Calculated properties

Task: estimate the harmonic transition-state theory on rev-vdW-DF2 result for Ni(tmeda)(C₂H₅)Cl* + H* -> Ni(tmeda)Cl* + C₂H₆* on the (111) surface of nickel (tmeda: tetramethylethylenediamine) (remark: this method missed its lab check on barriers; the barrier may be far too high, as the path may not begin at the reactant's lowest pose; only an estimate, as no saddle converged; further bonds break past the saddle).
Answer: common logarithm of the rate constant of the forward reaction in s⁻¹ per site, at 200 °C and unit coverages 7.3, common logarithm of the rate constant of the forward reaction in s⁻¹ per site, at 300 °C and unit coverages 8.4, common logarithm of the rate constant of the forward reaction in s⁻¹ per site, at 400 °C and unit coverages 9.2 and log10 of the site-normalized backward rate constant in s⁻¹ at unit coverages, 300 °C 0.5

Task: estimate the rev-vdW-DF2//r2SCAN+rVV10 result for the ligand transfer F* + AlCl(CH3)2 → Cl* + AlF(CH3)2, which hands Cl to a top Cd atom (originally bonded to 7 F) on (111) CdF₂ (1.50 nm² cell) (remark: r2SCAN+rVV10 missed its lab check on barriers; no saddle was found).
Answer: intrinsic activation energy (relative to the adsorbed reactant) 0.73 eV

Task: estimate the harmonic transition-state theory on RPBE//rev-vdW-DF2 result for Si₂Cl₆* dissociating to SiCl₂SiCl₃* + Cl* on Ni/Si-terminated NiSi(111) at 1.9 Me-amd/nm² (1.54 nm² cell, Me-amd: N,N'-dimethylacetamidinate) (remark: the search may have missed a lower arrangement of the layer; may be too fast, as any rise to the separated fragments isn't counted; the reactant is unbound in this method, so this means little).
Answer: base-10 logarithm of the forward reaction rate constant in s⁻¹ at 200 °C 3.5, base-10 logarithm of the forward reaction rate constant in s⁻¹ at 300 °C 5.1 and base-10 logarithm of the forward reaction rate constant in s⁻¹ at 400 °C 6.2

Task: estimate the r2SCAN result for an O atom (neighbours In at 2.05 Å (which has 5 O), In at 2.07 Å (3 O), In at 2.19 Å (5 O); 2.92 Å from the defect) at an O vacancy with one H 3.3 Å away (charge 0; as H on metal; the missing O was bonded to 1 In, 1 Ga and 1 Zn; the metals nearest to the vacant site are In at 1.7 Å, Zn at 2.1 Å, In at 2.2 Å, Ga at 3.4 Å and In at 3.5 Å) in amorphous 2:1:2 indium-gallium-zinc oxide (remark: not checked against measurements; a learned potential made the glass; this form is never the stable one in HSE06).
Answer: ¹⁷O Fermi contact term -31.2 MHz, principal ¹⁷O hyperfine coupling constant of smallest magnitude -15.3 MHz, principal ¹⁷O HFCC (middle in magnitude) -15.8 MHz and oxygen-17 principal hyperfine parameter A of largest magnitude -62.4 MHz

Q: What does ωB97M-V/SMD//B3LYP-D4 give for Si-N bond breaking by H₃PO₄(aq) in SiCN modeled as a Si(OH)₃-N(CH₃)SiH₃ cluster (3 further explicit waters, etchant at 1 mol/L, associative path) (remark: this method missed its lab check; a structure keeps a stray imaginary mode)?
A: The G_rel(TS2) at 25 °C (Si–N bond rupture, isolated reactants = 0) is 8.2 kJ mol⁻¹.

Q: What does RPBE//r2SCAN+rVV10 give for the etch step *TaOF2 + *F → TaOF3(g) (the Ta is an adatom, and takes F from the terrace) on Ta(110) with 7.3 F per nm² on its terrace (1.23 nm² cell) (remark: not checked against measurements)?
A: The net reaction energy after product desorption is 1.55 eV, the reaction energy excluding product desorption is 0.52 eV, the ΔE_des of the gaseous product is 1.03 eV, the reaction energy to the adsorbed product in its lowest form found is 0.01 eV and the negative of the adsorption energy of the gaseous product in its most stable adsorbed form found is 1.55 eV.

Q: What does r2SCAN+rVV10 give for initially bare NbN(100) after replacing 5.2 N per nm² with O (0.78 nm² cell) (remark: the slab may be too thin)?
A: The back bonds broken per computational cell is 0.

Q: What does binary-encounter-Bethe (BEB) theory on G0W0 levels//ωB97X-D3(BJ) give for gaseous Ge(tBu)Cl3 (name: (tert-butyl)trichlorogermane) (remark: this method missed its lab check)?
A: The maximum total electron-impact ionization cross section is 24.6 Å².